At the PBEsol level, body-centered cubic Nb shows an average DOS within approximately ±0.4 eV of the Fermi level of 1.339 states/eV per atom.
According to PBE, tetragonal HfSn3O8 (space group I-42m) (remark: doubtful: the cell and its end members may not have kept one structure) has a ΔE_mix vs. P42/nmc HfO2 and P42/nmc SnO2 of -10.64 meV/atom.